Relaxed structures from a DFT study of the Zn vacancy at the threading screw (c-type) dislocation in ZnO (P63mc)

They can include metastable forms and reference structures, such as a clean host or a free molecule. Learned potentials proposed many of the starting structures, and made any amorphous part.

The defect in the dipole's cell (O336Zn335, charge +2, net moment 2 μB), relaxed in r2SCAN:
671
Lattice="17.7143 -19.567 2.6031 20.9673 19.567 -2.603 0 0 10.4225" pbc="T T T"
O 27.647 12.093 -1.483
O 16.435 14.939 -1.457
O 18.025 12.15 -1.431
O 21.224 12.136 -1.285
O 24.445 12.11 -1.302
O 19.609 14.977 -1.192
Zn 14.758 10.282 -1.089
O 22.834 14.946 -1.118
Zn 16.398 7.512 -0.87
Zn 27.7 10.211 -0.903
Zn 16.369 13.054 -0.897
O 21.212 17.766 -0.858
Zn 26.113 7.395 -0.763
Zn 17.998 10.281 -0.816
Zn 19.613 7.464 -0.68
Zn 24.475 10.224 -0.72
Zn 21.228 10.254 -0.692
Zn 26.086 13.024 -0.706
Zn 19.601 13.07 -0.676
Zn 17.996 4.673 -0.585
Zn 22.86 7.442 -0.642
Zn 22.846 13.037 -0.611
Zn 17.963 15.862 -0.592
Zn 24.503 4.63 -0.516
Zn 21.24 4.666 -0.478
Zn 21.218 15.837 -0.428
Zn 19.63 1.891 -0.234
Zn 22.877 1.876 -0.215
O 5.131 4.657 -0.119
Zn 24.445 -0.892 0.139
Zn 1.878 0.898 0.082
Zn 5.118 0.889 0.088
Zn 37.312 0.901 0.126
O 32.268 1.828 0.133
O 8.31 4.782 0.079
Zn 14.599 -0.887 0.192
Zn 8.315 0.849 0.193
O 9.776 2.135 0.175
Zn 27.676 -0.887 0.278
Zn 33.992 0.939 0.305
O 33.998 4.611 0.254
O 9.996 7.48 0.407
Zn 16.338 -3.666 0.519
Zn 6.73 3.674 0.493
O 11.601 10.292 0.547
O 11.452 -4.661 0.627
Zn 26.033 -3.676 0.552
O 11.647 4.668 0.601
O 30.986 -4.602 0.655
Zn 11.542 1.55 0.757
O 30.818 4.601 0.786
Zn 8.287 6.594 0.845
O 13.219 7.494 0.774
Zn 27.613 -6.538 0.921
Zn 13.124 -3.6 0.862
Zn 30.858 -1.53 0.912
Zn 9.832 3.938 0.924
O 29.247 7.412 0.945
O 14.811 10.315 0.894
Zn 29.168 -3.873 0.973
Zn 32.488 3.551 1.021
O 8.278 -4.634 1.1
O 32.734 -1.897 1.051
O 13.436 2.015 1.09
O 14.835 4.717 1.134
O 16.428 7.499 1.111
O 27.636 10.219 1.078
O 16.39 13.167 1.085
Zn 11.558 -6.521 1.249
O 9.953 -1.732 1.216
O 27.669 4.571 1.233
Zn 11.544 6.554 1.209
O 26.052 7.406 1.219
O 18.015 10.321 1.166
Zn 30.868 -6.481 1.3
O 22.835 7.441 1.34
O 19.615 7.461 1.302
O 21.222 10.277 1.29
O 24.439 10.254 1.263
O 19.611 13.115 1.305
O 26.038 13.077 1.277
Zn 9.946 -9.353 1.396
O 5.095 -4.632 1.401
O 29.319 1.699 1.413
O 17.996 4.629 1.398
Zn 30.923 6.472 1.385
Zn 13.144 9.37 1.366
O 22.826 13.084 1.37
O 17.986 15.925 1.39
Zn 9.967 -3.714 1.522
O 21.221 4.628 1.505
O 24.456 4.607 1.467
Zn 14.735 12.178 1.516
Zn 8.343 -6.537 1.621
O 6.707 -1.822 1.582
Zn 14.76 6.612 1.645
Zn 29.301 9.284 1.557
O 21.209 15.899 1.553
Zn 32.487 -3.76 1.669
O 3.49 -1.816 1.73
O 35.678 -1.751 1.652
O 16.348 1.785 1.667
O 19.59 1.818 1.749
O 26.069 1.801 1.688
Zn 29.343 3.685 1.72
Zn 13.15 3.856 1.655
Zn 16.366 9.381 1.685
O 22.837 1.815 1.77
Zn 27.704 6.48 1.752
Zn 26.064 9.284 1.814
Zn 27.659 12.06 1.754
Zn 17.951 12.182 1.809
Zn 16.282 15.011 1.788
Zn 17.974 6.542 1.894
Zn 19.585 9.349 1.877
Zn 22.829 9.325 1.923
Zn 21.199 12.134 1.947
Zn 24.446 12.109 1.929
Zn 6.75 -3.756 2.005
Zn 16.34 3.742 1.995
Zn 21.212 6.539 2.008
Zn 24.456 6.516 1.968
Zn 19.564 14.937 2.046
O 17.915 -0.983 2.086
O 21.191 -0.971 2.078
O 24.457 -0.974 2.126
O 1.882 0.978 2.067
O 5.144 0.981 2.078
O 37.302 0.992 2.11
Zn 26.096 3.737 2.103
Zn 22.82 14.909 2.113
Zn 3.499 -3.744 2.161
O 14.554 -1.036 2.226
O 8.367 1.008 2.194
Zn 19.587 3.748 2.178
Zn 22.837 3.742 2.205
O 27.706 -0.998 2.263
Zn 34.002 -0.965 2.325
Zn 8.243 -0.928 2.289
Zn 11.043 -0.648 2.267
Zn 14.634 0.971 2.291
O 33.971 1.04 2.323
O 19.589 -14.914 2.433
O 19.563 -3.749 2.363
O 22.82 -3.744 2.384
Zn 5.112 -0.962 2.435
Zn 30.459 0.655 2.412
Zn 27.617 0.952 2.44
Zn 21.189 17.695 2.37
O 16.321 -14.918 2.541
O 21.195 -6.525 2.548
O 16.31 -3.751 2.5
O 26.073 -3.744 2.539
Zn 1.876 -0.954 2.474
Zn 37.305 -0.951 2.464
Zn 17.961 0.957 2.455
Zn 21.207 0.96 2.492
Zn 24.449 0.965 2.498
O 6.763 3.762 2.486
O 17.958 -12.136 2.631
O 21.21 -12.118 2.593
O 19.579 -9.327 2.633
O 17.95 -6.535 2.606
O 24.448 -6.524 2.647
O 24.43 -12.071 2.71
O 22.817 -9.303 2.662
O 11.54 1.112 2.686
O 14.697 -12.148 2.829
O 16.335 -9.356 2.756
O 26.074 -9.315 2.846
O 14.714 -6.58 2.819
Zn 19.559 -1.826 2.796
Zn 22.81 -1.821 2.82
O 30.87 -1.13 2.808
Zn 3.509 1.829 2.796
O 8.36 6.582 2.823
O 27.679 -6.533 2.9
O 13.07 -3.796 2.854
O 29.272 -3.798 2.925
Zn 16.289 -1.807 2.853
Zn 26.035 -1.818 2.949
Zn 6.723 1.832 2.908
Zn 35.713 1.817 2.905
O 9.96 3.858 2.876
Zn 17.978 -15.881 3.011
Zn 21.212 -15.886 2.984
O 13.094 -9.341 3.028
O 32.44 3.677 3.034
Zn 17.963 -4.629 3.116
Zn 21.187 -4.622 3.058
Zn 24.412 -4.62 3.146
Zn 5.108 4.641 3.103
Zn 14.742 -15.882 3.192
Zn 19.597 -13.083 3.178
Zn 22.814 -13.076 3.22
O 11.471 -12.145 3.158
Zn 19.587 -7.445 3.221
Zn 22.8 -7.423 3.247
O 11.485 -6.525 3.232
Zn 9.823 1.931 3.22
O 11.609 6.521 3.192
Zn 16.368 -13.087 3.294
Zn 17.987 -10.279 3.299
Zn 21.2 -10.259 3.256
Zn 16.382 -7.477 3.348
O 30.922 -6.445 3.282
Zn 14.768 -4.684 3.318
Zn 29.116 -1.894 3.344
O 13.212 9.334 3.347
Zn 24.404 -10.22 3.373
O 9.88 -9.338 3.377
Zn 26.011 -7.438 3.429
Zn 27.578 -4.652 3.446
Zn 13.191 -1.937 3.412
Zn 8.261 4.699 3.385
O 30.854 6.453 3.369
Zn 14.76 -10.288 3.493
O 9.769 -3.844 3.494
Zn 34.135 4.619 3.451
O 29.245 9.268 3.541
O 14.805 12.178 3.495
Zn 13.14 -13.112 3.564
Zn 27.648 -10.214 3.627
O 8.248 -6.564 3.603
O 32.471 -3.527 3.633
Zn 32.631 1.834 3.554
O 13.145 3.604 3.624
O 14.793 6.486 3.62
Zn 9.933 7.479 3.625
Zn 13.161 -7.473 3.651
Zn 29.249 -7.398 3.735
O 29.213 3.67 3.695
O 27.64 6.46 3.738
O 16.403 9.331 3.664
O 27.625 12.082 3.736
Zn 11.55 -10.288 3.812
Zn 11.543 -4.645 3.825
O 26.029 9.278 3.796
Zn 11.548 10.307 3.779
O 17.972 12.195 3.79
O 16.315 15.101 3.767
Zn 30.809 -4.586 3.901
Zn 11.482 4.67 3.854
O 18 6.49 3.875
O 19.598 9.331 3.858
O 22.819 9.311 3.905
O 24.429 12.127 3.911
O 21.2 12.152 3.93
Zn 9.944 -7.48 4.021
O 6.677 -3.657 3.997
O 11.345 -1.356 3.989
O 16.375 3.663 3.974
Zn 30.935 4.597 3.984
O 21.212 6.499 3.988
O 24.43 6.474 3.95
Zn 13.132 7.481 4.019
O 19.561 15.001 4.032
O 3.462 -3.678 4.143
O 26.051 3.655 4.089
Zn 14.751 10.308 4.121
O 22.817 14.96 4.096
O 30.915 1.096 4.21
O 19.597 3.691 4.157
O 22.824 3.684 4.187
Zn 29.315 7.409 4.173
O 33.989 -0.876 4.313
O 8.184 -0.799 4.27
O 14.612 0.849 4.294
Zn 14.698 4.64 4.328
Zn 16.355 7.475 4.336
Zn 27.686 10.202 4.319
Zn 16.322 13.173 4.283
Zn 8.265 -4.779 4.375
Zn 9.555 -2.152 4.359
Zn 32.122 -1.688 4.391
O 5.058 -0.88 4.417
O 37.277 -0.882 4.447
O 17.941 0.901 4.434
O 27.666 0.875 4.406
Zn 12.786 1.754 4.354
Zn 17.964 10.306 4.386
O 21.179 17.779 4.354
O 1.844 -0.889 4.456
O 21.203 0.907 4.474
O 24.449 0.899 4.48
Zn 27.698 4.659 4.501
Zn 26.077 7.428 4.46
Zn 19.583 7.473 4.528
Zn 24.454 10.243 4.496
Zn 21.206 10.265 4.521
Zn 26.074 13.038 4.508
Zn 19.573 13.084 4.537
Zn 5.094 -4.666 4.626
Zn 17.947 4.664 4.628
Zn 22.834 7.455 4.572
Zn 22.827 13.048 4.603
Zn 17.914 15.897 4.632
Zn 29.223 2.016 4.7
Zn 21.206 4.672 4.733
Zn 24.458 4.652 4.697
O 16.34 -1.872 4.843
O 19.588 -1.868 4.78
O 22.851 -1.864 4.803
Zn 35.62 -1.876 4.838
O 3.529 1.877 4.779
Zn 16.25 1.872 4.796
Zn 21.194 15.847 4.781
Zn 6.668 -1.88 4.902
O 26.139 -1.842 4.932
O 6.826 1.867 4.894
O 35.69 1.875 4.897
O 17.966 -15.81 4.992
O 21.224 -15.814 4.966
O 21.213 -4.643 5.039
Zn 3.463 -1.884 4.969
Zn 19.564 1.889 4.968
Zn 22.824 1.887 5.005
Zn 26.071 1.883 4.974
O 17.956 -4.652 5.098
O 24.482 -4.631 5.129
O 10.152 1.894 5.149
O 5.16 4.651 5.087
O 14.711 -15.812 5.174
O 19.599 -13.034 5.158
O 22.844 -13.021 5.203
O 21.218 -10.23 5.237
O 19.59 -7.442 5.202
O 22.842 -7.422 5.227
O 16.343 -13.041 5.275
O 17.979 -10.26 5.278
O 16.37 -7.499 5.328
O 14.781 -4.779 5.3
O 29.446 -1.786 5.252
Zn 17.973 -0.881 5.306
Zn 21.212 -0.889 5.307
Zn 1.901 0.901 5.298
Zn 5.157 0.894 5.306
Zn 37.35 0.889 5.338
Zn 17.984 -17.734 5.415
O 24.46 -10.207 5.352
O 26.096 -7.422 5.407
O 27.741 -4.611 5.416
O 13.319 -2.131 5.391
Zn 24.464 -0.882 5.356
Zn 14.774 -0.841 5.407
Zn 34.212 0.76 5.428
Zn 8.497 0.894 5.399
O 34.044 4.632 5.438
O 8.416 4.666 5.356
O 13.098 -13.061 5.547
O 14.719 -10.265 5.475
Zn 27.76 -0.844 5.492
O 27.714 -10.217 5.607
O 13.094 -7.477 5.636
Zn 19.59 -3.674 5.595
Zn 22.826 -3.672 5.614
O 32.549 1.811 5.633
O 10.011 7.473 5.606
Zn 19.603 -14.937 5.664
O 29.345 -7.402 5.716
Zn 16.359 -3.666 5.71
Zn 6.751 3.672 5.724
Zn 16.376 -14.945 5.775
Zn 21.208 -12.112 5.825
O 11.489 -10.29 5.795
Zn 17.984 -6.488 5.832
Zn 21.204 -6.475 5.782
O 11.443 -4.66 5.825
Zn 26.058 -3.641 5.778
O 11.64 4.666 5.828
O 11.604 10.292 5.76
Zn 17.994 -12.139 5.864
Zn 19.597 -9.301 5.865
Zn 22.811 -9.277 5.899
Zn 24.436 -6.464 5.88
O 30.956 -4.546 5.876
Zn 24.406 -12.08 5.957
Zn 16.388 -9.351 5.991
O 9.871 -7.486 6.007
Zn 11.55 -1.547 5.968
O 30.823 4.575 5.971
Zn 8.342 6.514 6.041
O 13.209 7.478 5.997
Zn 14.768 -12.145 6.055
Zn 26.043 -9.279 6.079
Zn 14.803 -6.589 6.068
Zn 27.661 -6.454 6.126
Zn 13.258 -3.933 6.144
Zn 29.266 -3.525 6.119
Zn 9.967 3.605 6.065
O 14.81 10.309 6.102
O 29.251 7.41 6.155
Zn 13.157 -9.348 6.259
O 9.656 -2.005 6.308
Zn 31.015 0.342 6.283
Zn 32.541 3.686 6.269
O 14.816 4.638 6.303
O 16.414 7.476 6.316
O 27.654 10.249 6.299
O 16.405 13.154 6.268
Zn 11.559 -12.157 6.4
Zn 11.546 -6.546 6.436
O 8.251 -4.707 6.354
O 32.229 -1.382 6.414
O 13.14 1.738 6.425
Zn 11.533 6.527 6.443
O 26.074 7.401 6.442
O 18.015 10.309 6.368
Zn 30.858 -6.407 6.521
O 27.736 4.534 6.485
O 19.62 7.461 6.511
O 21.229 10.279 6.502
O 24.452 10.254 6.477
O 19.614 13.124 6.516
O 26.056 13.087 6.488
Zn 9.947 -9.358 6.608
O 5.085 -4.617 6.609
O 29.411 1.64 6.602
O 18.001 4.637 6.614
Zn 30.917 6.454 6.589
O 22.848 7.437 6.554
Zn 13.147 9.358 6.573
O 22.838 13.084 6.582
O 17.995 15.978 6.617
Zn 32.348 -3.436 6.742
Zn 13.125 3.72 6.724
O 21.238 4.627 6.716
O 24.486 4.591 6.681
Zn 14.748 12.175 6.711
O 35.603 -1.719 6.833
O 16.388 1.828 6.794
Zn 14.75 6.543 6.816
Zn 29.308 9.284 6.769
O 21.229 15.901 6.76
Zn 8.328 -6.602 6.87
Zn 9.936 -3.848 6.874
O 6.734 -1.776 6.877
Zn 16.363 9.361 6.883
O 3.483 -1.805 6.952
O 19.612 1.823 6.953
O 22.873 1.808 6.988
O 26.164 1.751 6.955
Zn 29.414 3.597 6.997
Zn 27.724 6.461 6.978
Zn 26.084 9.292 7.026
Zn 27.701 12.108 6.96
Zn 17.961 12.168 7.009
Zn 16.336 14.971 6.983
Zn 17.975 6.55 7.102
Zn 19.589 9.349 7.084
Zn 22.838 9.325 7.134
Zn 24.465 12.114 7.138
Zn 6.743 -3.733 7.209
Zn 16.344 3.764 7.214
Zn 21.219 6.539 7.217
Zn 24.471 6.508 7.181
Zn 21.205 12.14 7.157
Zn 19.574 14.953 7.248
O 17.95 -0.972 7.296
O 21.217 -0.97 7.29
O 24.491 -0.984 7.339
O 1.885 0.982 7.281
O 5.167 0.992 7.291
O 37.289 1.004 7.322
Zn 26.127 3.705 7.312
Zn 22.842 14.912 7.321
O 17.978 -17.686 7.398
Zn 3.489 -3.736 7.38
O 14.725 -1 7.41
Zn 33.941 -0.88 7.433
O 8.533 1.045 7.433
O 34.044 1.096 7.432
Zn 22.856 3.739 7.419
Zn 19.599 3.753 7.382
Zn 8.447 -0.96 7.502
O 27.807 -1.034 7.501
Zn 12.047 0.655 7.472
Zn 14.851 0.936 7.5
O 19.602 -14.916 7.645
O 19.58 -3.746 7.577
O 22.836 -3.747 7.594
Zn 27.845 0.945 7.642
Zn 21.235 17.696 7.58
O 16.328 -3.754 7.703
Zn 1.856 -0.951 7.686
Zn 5.117 -0.949 7.66
Zn 37.257 -0.942 7.666
Zn 17.985 0.97 7.652
Zn 21.231 0.963 7.7
Zn 24.502 0.956 7.711
O 6.775 3.758 7.705
O 16.327 -14.927 7.757
O 17.966 -12.139 7.844
O 21.225 -12.125 7.806
O 19.587 -9.333 7.845
O 17.959 -6.542 7.815
O 21.207 -6.531 7.761
O 26.09 -3.741 7.756
O 24.472 -12.11 7.933
O 22.835 -9.318 7.877
O 24.458 -6.524 7.858
O 11.554 -1.103 7.896
O 14.709 -12.139 8.037
O 16.342 -9.356 7.971
O 14.733 -6.575 8.047
Zn 19.588 -1.821 8.013
Zn 22.838 -1.823 8.03
Zn 3.522 1.832 8.001
O 8.371 6.582 8.018
O 26.085 -9.312 8.057
O 27.704 -6.511 8.103
O 13.132 -3.85 8.096
O 29.356 -3.683 8.113
Zn 16.37 -1.824 8.123
Zn 26.097 -1.806 8.138
Zn 6.796 1.812 8.058
O 10.02 3.8 8.058
Zn 17.99 -15.882 8.224
Zn 21.231 -15.883 8.195
O 13.095 -9.341 8.239
Zn 35.72 1.826 8.186
O 32.44 3.672 8.229
Zn 17.984 -4.636 8.318
Zn 21.205 -4.625 8.268
Zn 5.119 4.629 8.322
Zn 14.755 -15.91 8.41
Zn 19.607 -13.084 8.391
Zn 22.831 -13.082 8.435
O 11.476 -12.153 8.382
Zn 19.597 -7.45 8.432
O 11.484 -6.513 8.42
Zn 24.434 -4.618 8.361
Zn 13.268 -1.924 8.435
O 30.887 0.563 8.448
O 11.606 6.529 8.425
Zn 16.373 -13.092 8.503
Zn 17.994 -10.283 8.514
Zn 21.21 -10.264 8.468
Zn 22.816 -7.434 8.457
O 30.926 -6.431 8.506
Zn 29.294 -1.789 8.548
Zn 8.32 4.685 8.52
Zn 24.429 -10.245 8.578
O 9.883 -9.323 8.59
Zn 16.4 -7.483 8.575
Zn 26.038 -7.426 8.625
Zn 14.832 -4.692 8.605
Zn 27.664 -4.603 8.581
Zn 32.553 1.761 8.616
Zn 9.896 1.941 8.617
O 30.853 6.421 8.574
O 13.211 9.338 8.554
Zn 14.765 -10.283 8.709
O 32.539 -3.56 8.73
O 13.321 3.848 8.697
Zn 34.131 4.596 8.695
O 14.826 12.145 8.694
Zn 13.162 -13.098 8.785
Zn 27.654 -10.226 8.833
O 8.299 -6.478 8.846
O 9.946 -3.597 8.843
O 14.843 6.568 8.799
Zn 9.927 7.473 8.844
O 29.253 9.252 8.751
Zn 13.161 -7.469 8.854
Zn 29.257 -7.397 8.944
O 16.427 9.349 8.865
Zn 11.549 -10.287 9.026
O 29.329 3.478 8.981
Zn 11.546 4.65 9.025
O 27.676 6.392 8.959
O 26.052 9.256 9.006
Zn 11.54 10.286 8.988
Zn 11.609 -4.661 9.076
Zn 30.856 -4.56 9.084
O 30.966 -0.776 9.112
O 18.022 6.495 9.086
O 19.625 9.315 9.066
O 22.837 9.297 9.114
O 6.716 -3.655 9.188
O 11.744 1.357 9.197
O 16.413 3.663 9.206
Zn 30.968 4.578 9.23
O 21.235 6.49 9.197
O 24.453 6.456 9.159
Zn 13.146 7.484 9.212
Zn 9.961 -7.468 9.252
O 26.088 3.624 9.289
O 3.491 -3.681 9.358
O 34.221 -0.667 9.444
O 19.631 3.687 9.364
O 22.855 3.677 9.398
Zn 29.325 7.394 9.388
Zn 8.392 -4.63 9.548
Zn 32.708 -1.829 9.515
O 8.474 -0.841 9.505
O 14.907 0.805 9.48
Zn 10.289 -1.75 9.572
O 5.15 -0.891 9.638
O 37.35 -0.86 9.645
O 27.823 0.814 9.644
O 18.033 0.889 9.633
Zn 13.533 2.158 9.567
Zn 14.823 4.785 9.578
O 1.894 -0.893 9.666
O 21.25 0.9 9.681
O 24.505 0.887 9.691
Zn 27.782 4.554 9.673
Zn 5.14 -4.652 9.838
Zn 29.609 1.698 9.822
Zn 6.838 -1.863 10.006
O 19.563 -1.869 9.996
O 22.833 -1.871 10.013
O 3.503 1.877 9.984
O 6.751 1.881 10.049
O 16.267 -1.861 10.109
O 26.096 -1.88 10.126
Zn 35.696 -1.809 10.09
Zn 26.182 1.836 10.119
Zn 16.421 1.888 10.115
O 17.969 -15.81 10.204
O 21.229 -15.81 10.175
O 21.192 -4.645 10.249
Zn 3.527 -1.879 10.167
O 35.632 1.882 10.168
O 17.926 -4.648 10.302
O 24.449 -4.65 10.342
O 14.714 -15.812 10.392
O 19.592 -13.03 10.37
O 22.839 -13.032 10.415
O 21.205 -10.234 10.447
O 19.57 -7.439 10.413
O 22.821 -7.432 10.436
O 12.949 -1.89 10.363
O 16.341 -13.035 10.483
O 17.961 -10.245 10.492
Zn 17.937 -0.885 10.523
Zn 21.196 -0.894 10.517
Zn 17.981 -17.736 10.628
O 24.444 -10.226 10.555
O 16.327 -7.459 10.552
O 26.056 -7.463 10.605
O 14.674 -4.662 10.576
O 27.654 -4.725 10.564
O 29.247 -2.079 10.554
O 14.711 -10.264 10.689
O 13.1 -13.081 10.765
O 27.705 -10.227 10.817
O 13.078 -7.471 10.835
Zn 19.569 -3.678 10.804
Zn 22.806 -3.677 10.825
Zn 19.607 -14.936 10.874
O 29.328 -7.422 10.929
Zn 16.379 -14.938 10.98
Zn 21.207 -12.117 11.035
O 11.487 -10.294 11.006
Zn 17.967 -6.482 11.049
Zn 21.19 -6.478 10.991
Zn 17.987 -12.128 11.073
Zn 19.588 -9.299 11.076
Zn 22.803 -9.287 11.105
Zn 24.417 -6.481 11.087
Zn 24.411 -12.1 11.153
Zn 16.368 -9.323 11.2
O 9.883 -7.477 11.23
Zn 14.764 -12.145 11.27
Zn 26.023 -9.311 11.288
Zn 14.747 -6.51 11.265
Zn 13.151 -9.336 11.469
Zn 11.554 -12.165 11.599
O 17.956 -17.684 12.61
